First-principles data

1. substitutional palladium on an tantalum site in a-Ta50Si20N30, mean of the per-site values: r2SCAN meta-GGA (remark: not checked against measurements; a learned potential made the glass) formation energy of the substitutional atom, bulk Pd and Ta references 1.09 eV
2. N on O's site in amorphous In-Ga oxide (In:Ga = 2:1), at an O site originally bonded to Ga at 1.92 Å, Ga at 1.94 Å, In at 2.06 Å: DD-PBE0 (remark: a learned potential made the glass; not checked against measurements, and a related check on crystals missed; one site in one model) Ec − ε(+1/−1) 0.35 eV, ε(+1/−1) − Ev 2.81 eV
3. adlayer of TiCp on Al-terminated γ-TiAl(110), surface cell area 1.37 nm²: rev-vdW-DF2 (remark: not checked against measurements; at best metastable in rev-vdW-DF2; a forced packing, past saturation) mean energy of formation per adsorbate from Ti(s), CH4(g) and H2(g) at 5.8 per nm² 5.27 eV
4. dangling bond on an N atom bonded to two Si and one Ga, near Si3N4/polar-Al0.25Ga0.75N interfaces, 1.4 Å into the amorphous Si3N4 from interface 1, the metal face, (0001), of Al0.25Ga0.75N against Si3N4, Fermi level at the VBM of Al0.25Ga0.75N, against H2 molecules: HSE06 hybrid DFT (remark: one site in one model; not checked against measurements) formation energy relative to the H-passivated site (q = 0) 2.70 eV, formation energy relative to the H-passivated site (q = -1) 3.48 eV
5. S substituting for Ti at the coincidence interface of C54 TiSi2(001) with Ru(0001), one solute atom per 0.79 nm², matched at 1:3 surface cells, rotated by 29.9°, Ru strained by 2% and 1.4%, with a the shortest axis and c the longest: r2SCAN meta-GGA (remark: not checked against measurements; an idealized interface, with no sites tried inside the Ru; the conductor would break within itself first) E_seg^FS, substitutional solute from bulk TiSi2 to the TiSi2 fracture surface (negative = bound) -5.30 eV
6. reaction Co(CH3CH(CH3)NCHCNCH(CH3)CH3)(iPr-dad)* → Co(iPr-dad)* + CH3CH(CH3)NCHCNCH(CH3)CH3* on Si-terminated CoSi2(111), iPr-dad: 1,4-diisopropyl-1,4-diazabutadiene: r²SCAN+rVV10//rev-vdW-DF2 (remark: this method puts whole depositions too far uphill; close to its periodic image, so may depend on the cell's size) ΔE of reaction with adsorbates at infinite separation -1.10 eV
7. elementary step Rh(CH2CHCH2)3* + O* ⟶ Rh(CH2CHCH2)2* + CH2CHCH2O* on O-precovered Rh(111) at 10.2 O per nm², surface cell area 1.57 nm²: optB88-vdW//rev-vdW-DF2 (remark: the same calculation in rev-vdW-DF2 missed its lab check on clean surfaces' barriers; only an estimate, as no saddle converged; the clean surface's cell may differ in width; the clean surface's value is doubtful; it binds differently on the clean surface) ΔEa,app (covered − clean), with gas-phase reference states 1.59 eV
8. the gas-phase dissociative ionization e⁻ + AlCl2(OH2) → AlCl2 + H2O⁺ + 2 e⁻: ωB97M-V//ωB97X-D3(BJ) (remark: not checked against measurements) thermochemical onset at 0 K 13.27 eV
9. dissociation of adsorbed C2H2 into 2 adsorbed CH on Mo(111): harmonic transition-state theory on r²SCAN+rVV10//rev-vdW-DF2 (remark: the same calculation in rev-vdW-DF2 missed its lab check on barriers; the saddle has no imaginary mode on a rigid slab) lg(k_fwd/s⁻¹) at 200 °C 2.5, lg(k_fwd/s⁻¹) at 300 °C 4.4, lg(k_fwd/s⁻¹) at 400 °C 5.8, log10 of the backward rate constant in site⁻¹ s⁻¹ at 300 °C and unit coverages 4.8, log10 γ at 300 °C, γ = reaction probability per gas-surface collision 0.0
10. electron-induced dipolar dissociation of gaseous SiH2(CF3) into SiH2⁺ and CF3⁻: CCSD(T)//ωB97X-D3(BJ) (remark: not checked against measurements) thermochemical onset at 0 K 9.95 eV
11. Al (Fm-3m), Au on Al's site at the 1/2⟨110⟩ edge dislocation, Burgers vector 1/2⟨110⟩, line along ⟨112⟩, glide plane (111), one defect per 9.8 Å of line: GGA-PBEsol dNN(Au) at the dislocation core 2.66 angstrom, Löwdin charge on Au at the dislocation core 0.77 e, lowest-energy site to core center distance 3.4 angstrom, excess Voronoi cell volume at its preferred segregation site in the solute-free core -2.0 %
12. bond-breaking step that turns adsorbed CoCl2 into adsorbed CoCl plus chlorine adatom on Al/Co-terminated CoAl(110): harmonic transition-state theory on rev-vdW-DF2 (remark: this method missed its lab check on barriers; it probably has a faster way to split; no saddle was found on the path) lg(k_fwd/s⁻¹) at 200 °C 13.0, lg(k_fwd/s⁻¹) at 300 °C 13.1, lg(k_fwd/s⁻¹) at 400 °C 13.1, log10 γ at 300 °C, γ = reaction probability per gas-surface collision 0.0
13. amorphous Al2O3 with 7.2 OH groups/nm², surface Al atom (bonded to 5 O, and to F of the adsorbate; 1.9 Å below the adsorbate-free surface's top heavy atom) beside intact adsorbed HfF4, adsorbate coverage of 0.90 per nm²: r²SCAN+rVV10 (remark: one small patch, and a learned potential made the glass; the surface is metastable, as it has a lower form; a bond of the surface opens) minimum bond distance r_min(Al–O) 1.85 angstrom, distance from Al to its farthest bonded O neighbor 2.14 angstrom, length of the Al-F bond to the adsorbed species 1.81 angstrom
14. reaction AlCl(AsH3)⁺(g) → Al(AsH3)(g) + Cl⁺(g): ωB97M-V//ωB97X-D3(BJ) (remark: not checked against measurements) dissociation energy at 0 K 10.36 eV
15. Si2ON2 (Cmc21), Y on Si's site: DD-RSH-CAM (remark: this method missed its lab check on levels) zero-phonon line for electron capture in charge state 0 5.98 eV, reorganisation energy λ for electron capture by a centre of charge 0 1.49 eV, ⟨ħω⟩ (e⁻ capture, initial q = 0) 82 meV, classical electron capture barrier for charge state 0 3.40 eV, photoluminescence peak energy for radiative recombination of a conduction-band electron with the defect in charge state 0 4.50 eV, full width at half maximum of the emission band at 300 K for electron capture at charge 0 0.86 eV
16. the reaction ScCl* + H* → Sc* + HCl* on Al/Sc-terminated Al3Sc(111): r²SCAN+rVV10//rev-vdW-DF2 (remark: this method puts whole depositions too far uphill) ΔE of reaction with adsorbates at infinite separation 3.00 eV
17. magnesium monoxide (MgO), Sc_Mg center, N_defect = 1e20 cm^-3, charge state +1, free-carrier scattering omitted: HSE06 (partly with r²SCAN force constants) + T-matrix and Boltzmann transport (remark: the same calculation in r2SCAN missed its lab check on dopants that give free carriers) average mass-only phonon-defect scattering rate at 2 THz 0.074 ns⁻¹, average mass-only phonon-defect scattering rate at 3 THz 0.46 ns⁻¹, average mass-only phonon-defect scattering rate at 4 THz 2.0 ns⁻¹, average mass-only phonon-defect scattering rate at 6 THz 35 ns⁻¹, average mass-only phonon-defect scattering rate at 8 THz 50 ns⁻¹, average mass-only phonon-defect scattering rate at 12 THz 14 ns⁻¹
18. the gas-phase dissociative ionization e⁻ + HfCpF → HfF + Cp⁺ + 2 e⁻: B2GP-PLYP-D3(BJ)//ωB97X-D3(BJ) (remark: not checked against measurements) thermochemical onset at 0 K 12.58 eV
19. gas-phase dissociative electron attachment e⁻ + MoF5(NHMe) → MoF5 + NHMe⁻: PBE0-D3(BJ)//ωB97X-D3(BJ) (remark: not checked against measurements) thermochemical onset at 0 K 1.83 eV
20. solid Hf(C5Me5)(C9H13N2)(Me)2 (C9H13N2 has SMILES CC(C)(C)N=Cc1ccc[n-]1), molecular crystal, space group P21/c, 4 formula units per primitive cell: r²SCAN-D4//rev-vdW-DF2 (remark: the same calculation in rev-vdW-DF2 missed its lab check on differences between like compounds) ΔE_sub (static, no vibrations) 119.1 kJ mol⁻¹, estimated sublimation enthalpy ΔH_sub at 298 K (static ΔE_sub − 2RT) 114.2 kJ mol⁻¹, D4 term of the sublimation energy excluding zero-point and thermal effects 81.3 kJ mol⁻¹
21. beta-trisilicon tetranitride (P63/m), Ti_Si center, neutral, defect concentration 1 × 10²⁰ cm⁻³: PBEsol (partly with r²SCAN force constants) + T-matrix and Boltzmann transport (remark: the same calculation in r2SCAN missed its lab check; this method makes the pure crystal's conductivity far too high) mean defect scattering rate of 2 THz phonons 0.91 ns⁻¹, mean defect scattering rate of 3 THz phonons 9.5 ns⁻¹, mean defect scattering rate of 4 THz phonons 23 ns⁻¹, mean defect scattering rate of 6 THz phonons 140 ns⁻¹, mean defect scattering rate of 8 THz phonons 110 ns⁻¹, mean defect scattering rate of 12 THz phonons 78 ns⁻¹
22. gaseous MnBr(CO)3, name: bromotricarbonylmanganese: B2GP-PLYP-D3(BJ)//ωB97X-D3(BJ) (remark: not checked against measurements; spin-contaminated) EA_vert 1.19 eV, electron affinity E(optimized neutral) − E(optimized anion) 1.46 eV, E(neutral) − E(anion) at the anion's equilibrium geometry 1.69 eV
23. α-cristobalite SiO2(101) with 4.9 single silanols per nm², surface O atom (bonded to Si, and to Hf of the adsorbate; 0.4 Å below the adsorbate-free surface's top heavy atom) beside the adsorbed product of the step O-H* + HfCp(NMe2)3 → O-Hf(NMe2)3* + CpH, coverage 0.61 per nm²: r²SCAN ΔSCF on r²SCAN+rVV10 geometries (remark: its lab check passed, but had no case like this; the product may have lower forms) O 1s XPS binding energy referred to the vacuum level of the surface before adsorption and calibrated to a single measured peak 536.38 eV, O 1s relative binding energy (substrate line set to zero) -1.59 eV, initial-state contribution to the substrate-referenced oxygen 1s binding-energy shift -0.93 eV, final-state component of the O 1s CLS (referenced to the substrate line) -0.66 eV
24. Si(100)-2×1:H, with a single H on every dimer atom, reaction GeH4 → GeH3* + H* (opening one of the surface's Si-Si bonds), A = 1.18 nm², P = 10 Pa: transition-state theory on optB88-vdW//r²SCAN+rVV10 (remark: r2SCAN+rVV10 missed its lab check on sticking probabilities) Arrhenius parameter Ea for the rate constant from the adsorbed state at 250 °C 2.17 eV, log10 of the forward rate constant from the adsorbed state (s⁻¹) at 250 °C -8.4, log10 of the reverse rate constant in s⁻¹ at 250 °C -9.5, log10 of the fraction of impinging molecules that react at 250 °C -21.0